Computed values

r²SCAN gives a Li_Ga center in GaN (charge -2, C3v symmetry, local vibrational mode: the highest of 7, mostly of atoms other than the defect's Li, 2-fold degenerate) (remark: may lie within the host's longitudinal optical band) a share of the mode's kinetic energy (on an N 2.02 Å from the defect's Li, the highest in share of 3 such) of 0.21, a share of the mode's kinetic energy (on an N 2.02 Å from the defect's Li, the 2nd highest in share of 3 such) of 0.18, a share of the mode's kinetic energy (on an N 2.02 Å from the defect's Li, the 3rd highest in share of 3 such) of 0.17 and a share of the mode's kinetic energy (on an N 2.03 Å from the defect's Li) of 0.14. r²SCAN gives Be on In's site next to a vacancy of P in zinc-blende InP (F-43m) (charge 0, Cs symmetry, local vibrational mode: the 2nd highest of 9) a share of the mode's kinetic energy (on the defect's Be) of 0.83, a share of the mode's kinetic energy (on a P 2.17 Å from the defect's Be, the highest in share of 3 such) of 0.11, a share of the mode's kinetic energy (on a P 2.17 Å from the defect's Be, the 2nd highest in share of 3 such) of 0.03, a share of the mode's kinetic energy (on a P 2.17 Å from the defect's Be, the 3rd highest in share of 3 such) of 0.03 and an angle of the motion from a ⟨111⟩ direction (for the defect's Be) of 20 degrees. r²SCAN gives Al_In–Si_In in bixbyite In2O3 (Ia-3) (charge +1, C1 symmetry, local vibrational mode: the 7th highest of 8 found about its light atoms, mostly of atoms other than the defect's Si and Al, in a phonon gap) (remark: the structure may be metastable in r2SCAN; the defect has a further local mode, which wasn't calculated) a share of the mode's kinetic energy (on an O 1.67 Å from the defect's Si) of 0.02. r²SCAN predicts that N on As's site next to a vacancy of As in zinc-blende GaAs (F-43m) (charge +3, Cs symmetry, local vibrational mode: the 3rd highest of 3) has a share of the mode's kinetic energy (on the defect's N) of 0.94 and an angle of the motion from a ⟨111⟩ direction (for the defect's N) of 0 degrees. r²SCAN gives C_S–C_S in 2H-WS2 (2H polytype, at the measured lattice, charge -2, D3h symmetry, local vibrational mode: the 2nd highest of 5, shared by the defect's C and C, 2-fold degenerate) a share of the mode's kinetic energy (on the other of the defect's two C) of 0.54 and a share of the mode's kinetic energy (on one of the defect's two C) of 0.45. r²SCAN gives V_C–H_i in beta-SiC (3C polytype, charge +1, Cs but nearly C2v symmetry, local vibrational mode: the 2nd highest of 2, a bend or wag of H across its bonds to Si and Si) (remark: may lie within the host's longitudinal optical band) a share of the mode's kinetic energy (on the defect's H) of 0.74 and an angle of the motion from a ⟨100⟩ direction (for the defect's H) of 9 degrees. r²SCAN predicts that Al on Zn's site next to Cu on Zn's site in wurtzite ZnO (P63mc) (charge 0, C1 symmetry, local vibrational mode: the 6th highest of 7, in a phonon gap) (remark: the structure may be metastable in r2SCAN) has a share of the mode's kinetic energy (on the defect's Al) of 0.30, a share of the mode's kinetic energy (on an O 1.79 Å from the defect's Al) of 0.17, a share of the mode's kinetic energy (on an O 1.80 Å from the defect's Al, the higher in share of 2 such) of 0.13, a share of the mode's kinetic energy (on a nearby Zn, the higher in share of 2 such) of 0.07, a share of the mode's kinetic energy (on a nearby Zn, the lower in share of 2 such) of 0.06 and a share of the mode's kinetic energy (on an O 1.80 Å from the defect's Al, the lower in share of 2 such) of 0.06. r²SCAN gives Be_Al–V_As in AlAs (charge +2, C3v symmetry, local vibrational mode: the highest of 2 found about its light atoms, 2-fold degenerate) a share of the mode's kinetic energy (on the defect's Be) of 0.92, a share of the mode's kinetic energy (on an As 2.21 Å from the defect's Be, the highest in share of 3 such) of 0.02, a share of the mode's kinetic energy (on an As 2.21 Å from the defect's Be, the 2nd highest in share of 3 such) of 0.02 and a share of the mode's kinetic energy (on an As 2.21 Å from the defect's Be, the 3rd highest in share of 3 such) of 0.02.